When C18H20N4O6 (space group P-1) is calculated with r2SCAN+rVV10 shifted to the HSE06 gap, the refractive index at 589 nm (at 54° from a) is 1.49, the refractive index at 589 nm (at 39° from a) is 1.88 and the refractive index at 589 nm (at 26° from b) is 1.98.

When K2CdZnAs2 (space group Ibam) is calculated with r2SCAN+rVV10, the energy of formation is -0.55 eV/atom.

When Co6Zn2CN (space group P4/mmm) is calculated with DFT (r2SCAN), the absorption of a small sphere in water (400 to 700 nm) is 19 μm²/μm³ and the absorption of a small sphere in water (700 to 1350 nm) is 5.0 μm²/μm³.

We ran DFT (r2SCAN) on keutschite (AgCu2AsS4) and found that its bulk modulus is 74 GPa.